DFT results

compound, space group, case, theory, ionization potential (IP) [eV]
(010) ZnFrI3 surface, "Cmc21, no. 36", 14.7 Å thick, r2SCAN, 6.18
In2PSb, C2, "(100) surface, 17.5 Å film", PBEsol, 4.75
(11-20) AlGaPAs surface, "P3m1, no. 156", 7.8 Å thick, HSE06, 5.95
Ba5Sb4, Cmce, "(001) surface, 18.0 Å film", r2SCAN+SOC, 2.51
Rb2AgCl7, C2/m, "(100) surface, 10.0 Å film", rev-vdW-DF2, 6.10
(10-10) CuMgP surface, "P63mc, no. 186", 6.8 Å thick, sX-LDA, 4.75
ZrHf4Se8Te2, -, free-standing 2D crystal, HSE06, 5.27
(11-20) NiRhTi2Sb2 surface, "R3m, no. 160", 8.4 Å thick, r2SCAN, 4.30
(100) MgRa2F6 surface, "I4/mmm, no. 139", 6.1 Å thick, r2SCAN, 7.64
(010) In2F3 surface, "C2/m, no. 12", 8.6 Å thick, EV93, 4.50
Pb3S2Se, Immm, "(100) surface, 4.2 Å film", r2SCAN, 4.97
GaSBr, "Pmn21, no. 31", "free-standing 2D crystal, 3-layer stack", PBEsol+D3(BJ), 6.55
HgZn4S3Se2, Imm2, "(100) surface, 7.9 Å film", PBEsol, 5.68
(11-20) ScKSe2 surface, "R3m, no. 160", 9.8 Å thick, mBEEF, 4.68
PtTiSe4, "C2/m, no. 12", "free-standing 2D crystal, 3-layer stack", r2SCAN+rVV10+SOC, 5.47
Pt3S2Se4, -, sheet, r2SCAN, 6.02
vacancy-ordered double perovskite K2TiCl6, Fm-3m, "(111) surface, 22.5 Å film", LDA, 6.92
ordered Hf0.75Ti0.25Se2, "R-3m, no. 166", "free-standing 2D crystal, 2-layer stack", vdW-DF3-opt1, 5.55
(100) ordered In0.5Al0.5Se surface, "P-1, no. 2", 9.9 Å thick, PBEsol, 4.94
(001) AuSrP surface, "P213, no. 198", 13.1 Å thick, r2SCAN, 3.72
(110) chalcopyrite AISe surface, -, 6.4 Å thick, LDA, 5.89
(010) ordered Mg0.5Hg0.5S surface, "Pna21, no. 33", 4.1 Å thick, TM, 6.19
Rb4BeP2, R-3m, "(11-20) surface, 14.4 Å film", PBEsol, 2.51
Ba2CdSb2, Cmc21, "(100) surface, 9.7 Å film", LDA, 3.73
(110) CrCs4Te4 surface, "I-42m, no. 121", 15.9 Å thick, BEEF-vdW, 3.69
(11-20) AlGa4PSb4 surface, "R3m, no. 160", 4.2 Å thick, HSE06, 5.43
(010) ZrCu2Na2S4 surface, "C2/m, no. 12", 7.4 Å thick, HSE06, 5.51
VSe2, P-6m2, "sheet, 4 layers", SCAN+rVV10, 5.53
(11-20) ordered YP0.8Sb0.2 surface, "R-3m, no. 166", 4.0 Å thick, PBEsol, 4.21
tricalcium dinitride (Ca3N2), "C2/m, no. 12", "(100) surface plane, 12.1 Å thick", r2SCAN+rVV10, 2.69
(11-20) Na6AsBi surface, "P-6m2, no. 187", 5.2 Å thick, HISS, 3.08
(100) Rb2GeClBr3 surface, "Immm, no. 71", 12.9 Å thick, PBEsol+D3(BJ), 4.59